DFT results

| Crystal | Symmetry | System | Theory | WF [eV] |
|---|---|---|---|---|
| PdZn3 | I4/mmm | (100) surface, film 9.2 angstroms in thickness | r²SCAN+SOC | 4.4 |
| Ni2Se3 | R-3c | (10-11) surface, film 5.0 angstroms in thickness | r²SCAN+rVV10 | 5.3 |